First-principles data

- beta-Si3N4 (0001) (clean surface), C atom (bonded to 3 H and N; C-N 1.50 Å) of intact adsorbed Ta(NMe2)5, adsorbate coverage of 0.67 per nm²: r2SCAN on r2SCAN+rVV10 geometries (remark: the surface is metastable, as it has a lower form; at best metastable, as a reacted form is lower) ground-state Bader charge of C 0.26 e, C Bader charge (core-hole state, incl. hole charge) -0.82 e, increase in the adsorbate's Bader electron population with the core hole (an overestimate of the charge transfer) 0.15
- OH-terminated m-ZrO2(001) (7.5 bridging OH nm⁻²), Ti atom (in C9H21O3Ti; bonded to 3 O, and to 3 O of the surface) of the adsorbed product of the step O-H* + Ti(OiPr)4 → O-Ti(OiPr)3* + iPrOH, adsorbate coverage of 0.93 per nm²: HSE06 ΔSCF on r2SCAN+rVV10 geometries (remark: its lab check passed, but had no case like this; its calibration, in a metal, may not carry over; the product may have lower forms; less sure for a transition metal in a compound) Ti 2p3/2 binding energy (referenced to the vacuum level of the adsorbate-free surface, calibrated to one measured line) 462.74 eV
- α-Al2O3 (R-3c), F on O's site next to Ga on Al's site, in its lowest form at each charge: DD-r2SCAN (remark: not checked against measurements) lowest eigenvalue of the elastic dipole tensor in charge state -1, with the Fermi level at the VBM (positive for lattice expansion) 13.1 eV, middle eigenvalue of the elastic dipole tensor, charge state -1, E_F at the valence band maximum (positive for lattice expansion) 27.7 eV, highest elastic dipole principal value for the defect with charge -1, Fermi level at the top of the valence band (expansion positive) 31.5 eV
- orthorhombic Si2CN4 (Aea2), Mn replacing Si (Mn(Si)): hybrid DFT (HSE06) (remark: this method missed its lab check on levels) ZPL energy for hole capture by the -2 charge state 3.03 eV, lattice relaxation energy for hole capture by the -2 charge state 0.93 eV, mean phonon energy ħω for hole capture at q = -2 93 meV, classical NMP hole-capture barrier (initial charge state -2) 1.19 eV, emission maximum assuming radiative hole capture by a center of charge -2 2.10 eV, luminescence band width at 300 K for capture of a hole by the defect with charge -2 0.71 eV
- La2O3 with an amorphous structure, reaction La-O + H2 → La-H + H-O of one molecule with one La-O bond, attack at the La of one LaO5 unit, on a typical 2.31 Å bond whose leaving O is shared by 4 La at 98°, 103° and 124° to it: r2SCAN+rVV10 (remark: not checked against measurements; a learned potential made the glass; other bonds change too; the search is unsure in glasses with a metal) relative energy ΔE of the reactant complex (free gas + empty glass = 0) 0.58 eV
- clean CoSi2(111) (Si-Co-Si trilayer at the surface) after uptake of 3.6 S/nm², reaction S(g) → S(surface), periodic surface cell, 1.10 nm² in area: RPBE//r2SCAN+rVV10 (remark: not checked against measurements; a rebuilt layer, which a real surface needn't reach) mean reaction energy between zero coverage and this coverage -3.88 eV
- gaseous ZnMe(dmae), name: (2-dimethylaminoethoxo)(methyl)zinc: binary-encounter-Bethe (BEB) theory on G0W0 levels//ωB97X-D3(BJ) (remark: this method missed its lab check) total electron-impact ionization cross section at the peak 21.1 Å²
- amorphous In-Zn oxide (In:Zn = 1:5), Zn atom (neighbours O at 1.95, 2.02 and 2.05 Å; H at 1.62 Å; nearest metal Zn at 3.09 Å; 1.62 Å from the defect) at two interstitial H from a split H2 (charge 0; as one H on metal and a hydroxyl; the metals nearest to either H are Zn at 1.6 Å, Zn at 2.4 Å, Zn at 2.5 Å, In at 2.6 Å and In at 2.7 Å): HSE06 on r2SCAN geometries (remark: such values missed their lab check; a learned potential made the glass; includes a lasting rearrangement of the glass) ⁶⁷Zn quadrupolar coupling constant C_Q -24.4 MHz, quadrupole asymmetry parameter η 0.82
- HfZrO4 (Pc), Ta replacing Hf (Ta(Hf)), total magnetic moment 2 μB for q = -1 and 1 μB for q = -2: DFT (r2SCAN) (remark: one charge is never the lowest (negative U); such values missed their lab check) E(q = -1, R_eq of q = -2) − E(q = -1, R_eq of q = -1) 1.53 eV, mean number of phonons emitted (Huang–Rhys factor) on relaxing in charge state -1 from the charge -2 geometry 61, energy of the effective phonon mode at charge -1, 1D configuration coordinate for the -1/-2 transition 22 meV, energy of the effective phonon mode at charge -2, 1D configuration coordinate for the -1/-2 transition 21 meV
- Si-Si cleavage reaction between F⁻(aq) and the SiF3-Si(OH)3 cluster model of silicon, 3 additional explicit H₂O, etchant at 1 mol L⁻¹, associative reaction path: r2SCAN-D4/SMD//B3LYP-D4 (remark: this method missed its lab check) Gibbs free energy of activation ΔG‡ at 25 °C for the greatest climb from the reactants or any previously reached minimum 105.9 kJ mol⁻¹, decadic logarithm of the Eyring–Polanyi rate per bond in s⁻¹ at 25 °C with etchant at 1 mol dm⁻³ -5.8
- Si(111) covered by 1 ML F (one per top Si atom), etch step (*Si)SiF3 + Cl(g) → *Si• + SiClF3(g) (Cl• breaking the last Si-Si back bond; once the site has reacted with 2 F2), periodic surface cell, 1.15 nm² in area: HSE06-D3(BJ)//r2SCAN+rVV10 (remark: this method missed its lab check on barriers; an adsorbed atom starts beneath the surface; its electronic state is in doubt; semilocal DFT tends to lower or remove radicals' barriers; without the halogen atom's spin-orbit coupling) E_TS relative to the separated reactants 0.27 eV
- amorphous InGaZnO4 generated with a cooling rate of 270 K/ps, O atom (bonded to 2 In and 1 Zn; 3.93 Å from the defect) at interstitial H (charge +1; as a hydroxyl; nearest metals Zn at 2.3 Å, Zn at 2.6 Å, In at 2.7 Å, Ga at 2.7 Å and Zn at 2.7 Å): DFT (r2SCAN) (remark: not checked against measurements; a learned potential made the glass; without the cell's charged background, about 0.2 eV higher per unit of positive charge; with the core hole its sign may differ) initial-state chemical shift of the O 1s binding energy from its mean in the defect-free film -0.40 eV, initial-state O 1s core-level binding energy shift relative to the same atom in the defect-free structure 0.04 eV
- inward diffusion of F on Ni-terminated δ-Ni2Si (100), axes b < a < c, 1.9 F atoms/nm², from its most stable site on the surface to that up to 2.15 Å deep: RPBE + harmonic transition-state theory on rescaled rev-vdW-DF2 geometries and vibrations (remark: not checked against measurements; rough, as the saddle is mainly a motion of other atoms; the saddle leads to a state with a displaced host atom) log₁₀ k (T = 200 °C, k in s⁻¹) -28.7, log₁₀ k (T = 300 °C, k in s⁻¹) -21.5, log₁₀ k (T = 400 °C, k in s⁻¹) -16.5
- cubic Mo3Al (Pm-3n), Cr3Si structure, under uniaxial tensile stress along [110]: DFT (r2SCAN) lateral strain ε_lat parallel to [001] at 15% axial extension -2.3 %, lateral strain ε_lat parallel to [001] at 17.5% axial extension -2.7 %, lateral strain ε_lat parallel to [001] at 20% axial extension -3.0 %, lateral strain ε_lat parallel to [001] at 22.5% axial extension -3.3 %, lateral strain ε_lat parallel to [001] at 25% axial extension -3.7 %, lateral strain ε_lat parallel to [001] at 27.5% axial extension -4.1 %
- Mg diffusion in Mo (bulk): RPBE (remark: the same calculation in r2SCAN missed its lab check) Q (formation + migration) 3.87 eV
- the reaction Rh(C2H4)2(acac)* → Rh(C2H4)2* + acac* on Rh(111) precovered with 23.5 B per nm², 1.57 nm² cell, acac: acetylacetonate: r2SCAN+rVV10//rev-vdW-DF2 (remark: the same calculation in rev-vdW-DF2 missed its lab check on clean surfaces' barriers; the layer has a lower arrangement that the search missed; the surface itself rearranges; the search may have missed a lower arrangement of the layer; DFT didn't follow the whole path; the slab's lower magnetic state isn't used) E_TS − E(gas-phase reactant) -1.72 eV, ΔE_a,app (covered − clean), with gas-phase reference states 0.84 eV
- HfSiO4 (I41/amd), vanadium (V, which isn't a vacancy) on Si's site: r2SCAN with HSE06 band edges (remark: this method missed its lab check) highest thermodynamically stable charge state 1 e, lowest stable charge state q -2 e
- AlH3_ads + CuCl_ads → AlH3Cl_ads + Cu_ads on mixed Al/Cu-terminated η2-CuAl(001) (b < c < a): r2SCAN+rVV10//rev-vdW-DF2 (remark: this method puts whole depositions too far uphill) ΔE of reaction with adsorbates at infinite separation 0.15 eV
- GaN(10-10) passivated with one NH2 group on every outermost Ga and one H atom on every outermost N, band of the scissor of NH2 bonded to Ga (4 modes per cell) at the reacting site before the step N-H* + HfCl4 → N-HfCl3* + HCl, computational cell 1.0 nm² in area: DFT (PBEsol) (remark: not checked against measurements; rough, from few k-points) integrated IR absorption intensity per cell, summed over both in-plane polarisations 5.4 km/mol
- cleavage of SiH2I2* into SiH2I* and I* on the (100) face of Co/Si-terminated CoSi predosed with 3.2 Me-amd per square nanometre, 1.56 nm² cell, Me-amd: N,N'-dimethylacetamidinate: rev-vdW-DF2 (remark: the layer has a lower arrangement that the search missed; the saddle has no imaginary mode on a rigid slab; the saddle is mainly another motion than the bond's breaking) Si-I separation at the saddle point for the dissociating bond 2.57 Å, transition-state net Bader charge of the adsorbate -0.10 e, zero-point energy correction to the forward activation energy -0.04 eV
- hydroxylated (101) face of α-cristobalite SiO2 with 4.9 OH nm⁻² present as single silanols, band of the antisymmetric C-H stretch of CH3 bonded to Si (6 modes per cell) at the reacting site before the step O-SiMe3* + SiH2(NEt2)2 → O-SiH2(NEt2)* + SiMe3(NEt2) (earlier: SiMe3(NMe2) binds at O-H and loses NMe2 as HNMe2), computational cell 1.6 nm² in area: DFT (PBEsol) (remark: not checked against measurements) I_IR per cell (E ⊥ surface) 7.7 km/mol
- monolayer α-In2Se3-type Al2SSe2 whose planes run Se, Al, S, Al, Se from the bottom, fixed-cell uniform switching, beginning with the fourfold-coordinated metal underneath and the sixfold-coordinated one on top, s the path length in the coordinates of every atom: r2SCAN+rVV10 (remark: not checked against measurements) z of the middle anion minus the mean metal z at s = 1.99 Å 0.00 Å
- C_i near the interface of nitrided SiO2 with polar-face 4H-SiC, 2.2 Å into the amorphous SiO2 from interface 2, the C face, (000-1), of 4H-SiC against nitrided SiO2, bonded to 1 O + 1 Si at charge +2, bonded to 1 O + 2 Si at charge -2, Fermi level at the VBM of 4H-SiC, against graphite: DFT (r2SCAN) (remark: one site in one model; includes a wider rearrangement of the stack; its rebonding leaves an atom further out short of a bond; the defect moves or rebonds away from this site; not converged with the cell's size; not checked against measurements) formation energy for a defect charge of -1 6.91 eV, formation energy for a defect charge of -2 9.64 eV
- amorphous In-Ga-Zn oxide (In:Ga:Zn = 1:3:6), O atom (bonded to 1 In and 2 Zn; 3.69 Å from the defect) at an O vacancy (charge +2; the missing O was bonded to 4 Zn; nearest metals Zn at 2.4 Å, Zn at 2.8 Å, Zn at 3.0 Å, Zn at 3.1 Å and Ga at 3.6 Å): DFT (r2SCAN) (remark: not checked against measurements; a learned potential made the glass; includes a lasting rearrangement of the glass; without the cell's charged background, about 0.2 eV higher per unit of positive charge; with the core hole its sign may differ) initial-state chemical shift of the O 1s binding energy from its mean in the defect-free film -0.14 eV, initial-state O 1s core-level binding energy shift relative to the same atom in the defect-free structure 0.23 eV